Calculations on MgZnSi2N4 (No. 4) with PBEsol yield a hole mass (harmonic mean over directions) of 1.290 m_e.